Simulation summary

HSE06 predicts that the AuMn2Zr3 (1 1 0) surface (P4/mmm) (8.9 Å slab) (remark: doubtful) has a work function φ of 3.85 eV.